DFT results

| Crystal | Symmetry | System | Theory | Result |
|---|---|---|---|---|
| Al2GaPAs2 | No. 156 | +1% strain applied along the [0001] axis | GFN1-xTB (tight binding) | volume per atom 22.3 A^3/atom |
| orthorhombic ZnGeN2 | No. 33 | - | PET-OMat-S (machine-learned potential) | enthalpy of formation -0.25 eV per atom |
| NiFeB2 | No. 38 | -0.5% (001) biaxial strain | DFT-PBEsol | volume per atom 7.7 A^3/atom |
| Ag6SiSb | No. 25 | - | PET-OMAD-S (machine-learned potential) | enthalpy of formation 0.09 eV per atom |
| InAgPCl | No. 187 | - | SCAN | average DOS within approximately ±0.2 eV of the Fermi level 0.473 states/eV per atom; ⟨v_F⟩ 5.681 10⁵ m/s |
| TaVSe4 | No. 187 | -2% (0001) biaxial strain | DFT-r2SCAN | average DOS within approximately ±0.2 eV of the Fermi level 0.418 states/eV per atom; electron spin polarization in an energy window around E_F 2.13 %; maximum atom-resolved spin moment 1.105 Bohr magnetons |
| ordered W0.5Mo0.5Te2 | - | isolated sheet, uniaxial ε = +2% along the shortest lattice translation | DFT-PBE | DOS at the Fermi level 0.135 states/eV per atom |
| ordered PbS0.25Se0.25Te0.5 | No. 6 | - | rev-vdW-DF2 | enthalpy of formation -0.47 eV per atom |